[MACE-MPA-0+D3(BJ) (machine-learned potential)] Cu2InAlO4 (C2/m): E_f = -1.69 eV/atom
[RPBE] VPbN2 (#166): mean carrier speed at the Fermi energy = 4.672 10⁵ m/s